- HfO₇TiY₂ (space group Cm, no. 8), -1% biaxial strain in the (010) plane: SevenNet-l3i5+D3(BJ) (machine-learned potential) E_strain 1.447 meV atom⁻¹, average in-plane normal stress (+ tensile, − compressive) -1.475 GPa
- In3Ga3NAs5 (space group Pm), +1.6% uniaxial strain along [001], other dimensions held: DFT (LDA) E_strain 2.516 meV atom⁻¹, uniaxial tensile stress (negative in compression) 2.215 GPa
- rock-salt lithium chloride, -2% biaxial strain in the (001) plane: PBE+D4 E_strain 3.060 meV atom⁻¹, average in-plane normal stress (+ tensile, − compressive) -1.572 GPa
- monoclinic zirconia, +1.6% biaxial strain in the (100) plane, other dimensions held: PET-MAD-S 1.6 (machine-learned potential) E_strain 8.457 meV atom⁻¹, average in-plane normal stress (+ tensile, − compressive) 6.938 GPa
- Ba₂LaNbO₆ (space group C2/m, no. 12), +2% biaxial strain in the (100) plane, other dimensions held: PET-MAD-S 1.6 (machine-learned potential) E_strain 11.64 meV atom⁻¹, average in-plane normal stress (+ tensile, − compressive) 5.517 GPa
- NaTlSb2Se4 (space group C2/m), +2% uniaxial strain along [001], other dimensions held: SevenNet-0 (machine-learned potential) E_strain 1.271 meV atom⁻¹, uniaxial tensile stress (negative in compression) 0.727 GPa
- C₂SiTi (space group P6₃mc, no. 186), -1.5% uniaxial strain along [0001]: DFT (PBE) E_strain 2.714 meV atom⁻¹, uniaxial tensile stress (negative in compression) -4.725 GPa
- indium nitride (InN), +3% biaxial strain in the (0001) plane, other dimensions held: PET-OMat-S+D3(BJ) (machine-learned potential) E_strain 24.83 meV atom⁻¹, average in-plane normal stress (+ tensile, − compressive) 7.925 GPa
- ordered Mg₀.₅Hg₀.₅I₂ (space group P4̄m2, no. 115), -1.5% biaxial strain in the (001) plane: PBE+D3(BJ) E_strain 1.270 meV atom⁻¹, average in-plane normal stress (+ tensile, − compressive) -0.342 GPa
- BiSbSe₃ (space group R3m, no. 160), +1% biaxial strain in the (0001) plane: DFT (LDA) E_strain 1.510 meV atom⁻¹, average in-plane normal stress (+ tensile, − compressive) 0.881 GPa
- FeIP (space group Pmn2₁, no. 31), +2% uniaxial strain along [010], other dimensions held: revPBE E_strain 2.417 meV atom⁻¹, uniaxial tensile stress (negative in compression) 1.845 GPa
- AuGaScY (space group P4̄3m, no. 215), +1.6% biaxial strain in the (001) plane, other dimensions held: PET-OMAD-S (machine-learned potential) E_strain 5.569 meV atom⁻¹, average in-plane normal stress (+ tensile, − compressive) 2.636 GPa
- ordered AlAs₀.₁₂₅P₀.₃₇₅Sb₀.₅ (space group R3m, no. 160), +3% uniaxial strain along [11-20]: revPBE (remark: doubtful: it includes the strain energy of another functional's geometry) E_strain 0.799 meV atom⁻¹
- LiCuB2C2 (space group Imm2), -0.8% uniaxial strain along [001]: PET-OMAD-S (machine-learned potential) E_strain 0.711 meV atom⁻¹, uniaxial tensile stress (negative in compression) -3.391 GPa
- Co2Ni3Si10 (space group R-3m), -0.8% biaxial strain in the (0001) plane: SevenNet-l3i5 (machine-learned potential) E_strain 0.941 meV atom⁻¹, average in-plane normal stress (+ tensile, − compressive) -1.424 GPa
- ordered PbZr₀.₅Ti₀.₅O₃ (space group P4mm, no. 99), +1.5% uniaxial strain along [100], other dimensions held: DFT (PBEsol) E_strain 1.914 meV atom⁻¹, uniaxial tensile stress (negative in compression) 3.347 GPa
- 10H-SiC (space group P3m1), -1.2% uniaxial strain along [0001]: DFT (PBEsol) E_strain 2.804 meV atom⁻¹, uniaxial tensile stress (negative in compression) -6.503 GPa
- zinc blende ZnS, -1% biaxial strain in the (001) plane: DFT (LDA) E_strain 1.335 meV atom⁻¹, average in-plane normal stress (+ tensile, − compressive) -1.051 GPa
- GeN₄Sn₂ (space group P2₁/m, no. 11), +5.4% shear strain between [100] and [010]: MACE-MPA-0 (machine-learned potential) E_strain 2.937 meV atom⁻¹, shearing stress (τ) 1.272 GPa
- MoO₆Te (space group Pmn2₁, no. 31), +2% biaxial strain in the (010) plane: rev-vdW-DF2 E_strain 6.848 meV atom⁻¹, average in-plane normal stress (+ tensile, − compressive) 4.517 GPa
- As₆Ga₇P (space group R3m, no. 160), -3.6% biaxial strain in the (0001) plane: GFN1-xTB (tight binding) E_strain 26.22 meV atom⁻¹, average in-plane normal stress (+ tensile, − compressive) -5.231 GPa
- antimony telluride (Sb₂Te₃) (space group Pnma, no. 62), +1.2% uniaxial strain along [001]: PBE+D3(BJ) E_strain 0.539 meV atom⁻¹, uniaxial tensile stress (negative in compression) 0.465 GPa
- magnesium oxide (MgO), -2.4% biaxial strain in the (111) plane: PET-OMAD-S (machine-learned potential) E_strain 14.19 meV atom⁻¹, average in-plane normal stress (+ tensile, − compressive) -10.39 GPa
- rock-salt LuBi (space group Fm-3m), +0.8% uniaxial strain along [111]: MACE-MPA-0 (machine-learned potential) E_strain 0.302 meV atom⁻¹, uniaxial tensile stress (negative in compression) 0.410 GPa
- HfZr3O8 (space group P-4m2), -1% uniaxial strain along [110]: DFT (PBEsol) E_strain 1.615 meV atom⁻¹, uniaxial tensile stress (negative in compression) -4.404 GPa
- gallium nitride (GaN), -1.5% biaxial strain in the (11-20) plane: GFN1-xTB (tight binding) E_strain 3.739 meV atom⁻¹, average in-plane normal stress (+ tensile, − compressive) -3.121 GPa
- Ruddlesden-Popper strontium orthostannate (space group I4/mmm, no. 139), -2.4% biaxial strain in the (100) plane: DFT (PBEsol) (remark: doubtful) E_strain 16.53 meV atom⁻¹
- Mn3Se2 (space group P4mm), +4.5% shear strain between [100] and [001]: WC (remark: doubtful) E_strain 2.597 meV atom⁻¹, shearing stress (τ) 1.163 GPa
- orthorhombic lanthanum titanium trioxide (space group Pnma, no. 62), +1.5% biaxial strain in the (001) plane: PET-OMat-S (machine-learned potential) E_strain 3.968 meV atom⁻¹, average in-plane normal stress (+ tensile, − compressive) 3.342 GPa
- rock-salt hafnium carbide (space group Fm3̄m, no. 225), +1.5% uniaxial strain along [001]: SevenNet-l3i5 (machine-learned potential) E_strain 3.797 meV atom⁻¹, uniaxial tensile stress (negative in compression) 6.303 GPa
- ordered Ta₀.₅Nb₀.₅N (space group Ama2, no. 40), -0.8% biaxial strain in the (100) plane: DFT (PBE) E_strain 3.490 meV atom⁻¹, average in-plane normal stress (+ tensile, − compressive) -6.236 GPa
- InNbS2Se2 (space group Pm), +1.5% uniaxial strain along [001], other dimensions held: PBE+D3(BJ) E_strain 0.968 meV atom⁻¹, uniaxial tensile stress (negative in compression) 0.885 GPa